Calculated properties

When Br₂(ads) on clean Mo(110) (coverage 0.89 per nm², reacted: split into 2 × Br (on Mo), 1 Br-Br bond opened) is calculated with r²SCAN+rVV10, the d_min(Br_ads-Mo_surf) is 2.63 Å.
When Gd-substituted wurtzite GaN (16.7% cation-site substitution) ((0001) film at +2% biaxial strain, one quasi-random Ga40Gd8N48 cell) is calculated with DFT (PBEsol) (remark: the same calculation in r2SCAN+rVV10 missed its lab check), the electronic dielectric constant in the basal plane is 6.57 and the high-frequency dielectric constant parallel to the c axis is 6.61.
When the reaction [C2H2O2]H* + RuO4 → [C2H2O2]ORuO2(OH)* at a full inhibitor layer of acetic acid (bound by AcOH → C2H3O2* + ½ H2; 7.6 per nm²) on bare Ru(0001) (1.57 nm² cell) is calculated with rev-vdW-DF2//r²SCAN+rVV10 (remark: not checked against measurements), the ΔE_rxn (separated reactants → adsorbed products) is -0.82 eV.
When an inhibitor layer of benzaldehyde (bound by benzaldehyde → benzaldehyde*) on a-HfO₂ with an OH site density of 6.7 sites/nm² (1.19 nm² cell) is calculated with optB88-vdW//r²SCAN+rVV10 (remark: r2SCAN+rVV10 missed its lab check on layers' densities and losses; one more molecule would fit; one patch of a glass that a learned potential made; this layer may not form), the saturation density of molecules, until sites are exhausted or further molecules bind over 0.5 eV more weakly than the first is 1.7 molecules per nm².
We ran r²SCAN-D4//ωB97X-D3(BJ) on the gas-phase dissociative ionization e⁻ + RhCp(CO)(N2) → RhCp(N2)⁺ + CO + 2 e⁻ (remark: not checked against measurements) and found that its thermodynamic threshold energy at 0 K is 9.07 eV.
When the aqueous cleavage of the Si-O bond of Si(CH3)(OH)2-OH (a cluster model of a low-k organosilicate) by HF with H3O⁺ (3 further explicit waters, etchant at 1 mol/L, its parts already together, associative path) is calculated with DLPNO-CCSD(T)/CBS//B3LYP-D4 plus ωB97M-V/SMD solvation (remark: this method missed its lab check; the change with temperature is unreliable), the log10 of the pseudo-first-order Eyring rate constant per bond in s⁻¹ at 80 °C and 1 mol/L preassociated etchant is 0.3.
When amorphous In-Ga-Zn oxide (In:Ga:Zn = 1:1:2) (defect-free, quenched sample 2) is calculated with LAK ΔSCF on r²SCAN geometries (remark: such values missed their lab check; a learned potential made the glass), the shift in the average binding-energy separation (O 1s minus In 3d) with respect to crystalline In₂O₃ is 0.19 eV, the Δ(ΔBE) vs. crystalline β-Ga₂O₃ (mean O 1s BE minus mean Ga 2p BE) is -0.23 eV and the shift in the average binding-energy separation (O 1s minus Zn 2p) with respect to crystalline ZnO is -0.30 eV.
When Hf2 Si1 [I4/mcm] is calculated with r²SCAN with spin–orbit coupling (remark: not checked against measurements), the spin-summed Fermi surface area is 14.7 Å⁻², the mean Fermi velocity vF is 5.25 ×10⁵ m/s and the N(EF) is 0.392 states/(eV atom).
We ran HSE06 hybrid DFT on the Naᵢ defect in c-Si (in its lowest form at each charge) and found that its formation energy relative to the unstrained crystal at -1.5% hydrostatic volume strain, charge +1, Fermi energy at the valence band edge is 136 meV, its formation energy relative to the unstrained crystal at +1.5% hydrostatic volume strain, charge +1, Fermi energy at the valence band edge is -131 meV, its change in defect formation energy at -2% biaxial strain in the (001) plane for charge state +1, with the Fermi level at the VBM is 332 meV, its change in defect formation energy at +2% biaxial strain in the (001) plane for charge state +1, with the Fermi level at the VBM is -43 meV, its ΔEf (q = +1, EF = E_VBM) at -1% strain under uniaxial stress along [110] is 127 meV and its ΔEf (q = +1, EF = E_VBM) at +1% strain under uniaxial stress along [110] is -12 meV.
When the reaction SiH2Cl2(g) → SiHCl2* + H* (dissociative adsorption) at two neighbouring top atoms (bare C and bare C) on otherwise H-covered 4H-SiC(000-1) (0.98 nm² cell) is calculated with transition-state theory on RPBE//r²SCAN+rVV10 (remark: r2SCAN+rVV10 missed its lab check on barriers; a spin crossing wasn't calculated; its electronic state is in doubt), the decadic logarithm of the rate per available site in 1/s, from the gas phase over the barrier, at 1 Torr and 1100 °C is 1.7, the decadic logarithm of the rate per available site in 1/s, from the gas phase over the barrier, at 1 Torr and 1350 °C is 2.0 and the decadic logarithm of the rate per available site in 1/s, from the gas phase over the barrier, at 1 Torr and 1600 °C is 2.2.
We ran harmonic transition-state theory on RPBE//rev-vdW-DF2 on the reaction Ir(MeCp)(chd)* + O* → Ir(cyclo[C(CH2)CHCHCHCH])(chd)* + OH* on Ir(111) precovered with 5.0 O per nm² (1.61 nm² cell, chd: 1,3-cyclohexadiene) (remark: may be too fast, as any rise to the separated fragments isn't counted) and found that its log10 of the forward rate constant in s⁻¹ at 200 °C, per site at unit coverages is -2.1, its log10 of the forward rate constant in s⁻¹ at 300 °C, per site at unit coverages is 0.4 and its log10 of the forward rate constant in s⁻¹ at 400 °C, per site at unit coverages is 2.2.
We ran optB86b-vdW on r²SCAN geometries on the Al(N) defect in N5 Ta4 [I4/m] (the lowest of the inequivalent sites) (remark: not checked against measurements) and found that its Al impurity formation energy, referenced to bulk Al and N₂ is 2.91 eV.
We ran PBE0-D3(BJ)//ωB97X-D3(BJ) on gaseous Rh(OMe)2 (name: dimethoxorhodium) and found that its electronic energy difference E(quartet) − E(doublet) is 0.13 eV.
When the Σ21 (541)[-111] symmetric tilt grain boundary in fcc Cu is calculated with r2SCAN meta-GGA, the minimum Cu-Cu distance is 2.25 Å.
We ran ωB97M-V//ωB97X-D3(BJ) on gaseous RhCl(OH) (name: chloro(hydroxo)rhodium) and found that its Rh 4d contribution to the orbital occupied by the extra electron at the optimized anion geometry is 67 %, its Rh 5s contribution to the orbital occupied by the extra electron at the optimized anion geometry is 24 %, its Cl 3p contribution to the orbital occupied by the extra electron at the optimized anion geometry is 5 % and its r_rms of the extra electron's orbital in the relaxed anion is 1.4 Å.
We ran PBEsol + Boltzmann transport with a constant mean free path on Ni1 P2 Zr1 [P4/nmm] (r2SCAN structure) (remark: not checked against measurements) and found that its Δρ⊥/ρ0 (orbital, averaged over three axes, Bλ = 100 T·nm) is 2.8 %, its Δρ⊥/ρ0 (orbital, averaged over three axes, Bλ = 1000 T·nm) is 78 %, its ordinary (orbital) longitudinal magnetoresistance averaged over three axes at a field–mean-free-path product of 100 T nm is 1.7 % and its ordinary (orbital) longitudinal magnetoresistance averaged over three axes at a field–mean-free-path product of 1000 T nm is 20 %.
We ran RPBE on rescaled r²SCAN geometries on H at a vacancy trap on the Ru sublattice of O2 Ru1 [P4₂/mnm] (H next to 1 O) (remark: not checked against measurements; run without spin, though r2SCAN would give the crystal moments) and found that its vacancy trapping energy of interstitial hydrogen neglecting zero-point energy (positive when trapping is favorable) is 1.06 eV.
When atomic Cl adsorbed on GaAs(100)-(2×2), ending in As dimers with one H each (coverage 0.78 per nm²) is calculated with r²SCAN+rVV10 (remark: a bond of the surface opens), the d_min(Cl_ads-Ga_surf) is 2.43 Å.
We ran r²SCAN + transition-state theory with a kT/h prefactor on a near-interface N dangling bond with two Si back bonds for Si₃N₄ on polar-oriented Al₀.₂₅Ga₀.₇₅N (3.3 Å into the amorphous Si3N4 from interface 2, the N face, (000-1), of Al0.25Ga0.75N against Si3N4, total charge 0, reaction: N• + H2 → N-H + H) (remark: one path at one site in one model; the released atom ends up bonded, not free; more than one step, with one saddle converged; not checked against measurements) and found that its zero-point-corrected log10 of the reverse reaction rate in s⁻¹ at 125 °C is -6.1 and its zero-point-corrected log10 of the reverse reaction rate in s⁻¹ at 400 °C is 1.9.
We ran a collision-limit estimate on ωB97M(2)//PBE0-D3(BJ) on the gas-phase reaction Fe(vtms)(CO)4 → Fe(CO)4 + SiMe3(vinyl) (vtms: vinyltrimethylsilane) (remark: not checked against measurements; far from the other functionals; a ground state's spin is unsure) and found that its log₁₀ of the upper-bound high-pressure-limit rate coefficient in s⁻¹ at 200 °C is -4.0, its log₁₀ of the upper-bound high-pressure-limit rate coefficient in s⁻¹ at 300 °C is 0.4 and its log₁₀ of the upper-bound high-pressure-limit rate coefficient in s⁻¹ at 400 °C is 3.5.
We ran scalar-relativistic LDA on a single gas-phase pair of neutral Mn atoms (lowest electronic state found, relative to the separate atoms) (remark: not checked against measurements) and found that its interaction energy at a separation of 0.2 Å is 11433.2 eV, its interaction energy at a separation of 0.25 Å is 6935.7 eV, its interaction energy at a separation of 0.3 Å is 4434.4 eV, its interaction energy at a separation of 0.35 Å is 2989.2 eV, its interaction energy at a separation of 0.4 Å is 2110.9 eV and its interaction energy at a separation of 0.45 Å is 1527.5 eV.
We ran DD-PBE0 on HSE06 geometries on the Y(Al) defect in α-Al₂O₃ [R3̄c] (charge +1, spin 1/2, about C1 symmetry) and found that its sum of Al atomic spin populations is -0.02 electrons, its sum of O atomic spin populations is 1.02 electrons and its sum of Y atomic spin populations is 0.01 electrons.
When a regular Ga-O bond near the interface of amorphous HfO2 on amorphous InGaZnO4 (1.4 Å into the amorphous InGaZnO4 from interface 1, total charge 0, reaction: among the atoms of Ga-O + HF, a step that breaks Ga-O, In-O, In-O, In-O, In-F, In-O, In-O, Zn-O, Zn-O, O-Hf, O-Hf and Hf-O and forms Ga-F, Ga-O, Ga-O, Ga-O, In-O, In-O, In-O, In-O, Zn-O, O-Hf, Hf-O, Hf-O and Hf-H) is calculated with r²SCAN + transition-state theory with a kT/h prefactor (remark: one path at one site in one model; a more direct path may be much lower; may include a change elsewhere in the stack; not checked against measurements), the common logarithm of the forward rate coefficient in s⁻¹, with zero-point correction, at 125 °C is -4.0, the common logarithm of the forward rate coefficient in s⁻¹, with zero-point correction, at 400 °C is 3.1, the zero-point-corrected log10 of the reverse reaction rate in s⁻¹ at 125 °C is 10.6 and the zero-point-corrected log10 of the reverse reaction rate in s⁻¹ at 400 °C is 11.8.
When one Ru atom on free-standing monolayer graphene with a V2 defect singly H-terminated at all 4 rim sites is calculated with r²SCAN+rVV10 (remark: this method missed its lab check; a lower state that displaces an atom of the sheet isn't counted), the binding energy at the global-minimum site with respect to the free atom, positive if bound is 3.32 eV, the E_f at the lowest-energy site (μ_Ru = bulk Ru) is 3.35 eV and the lowest-energy-site energy with respect to an adatom on the pristine monolayer is -1.89 eV.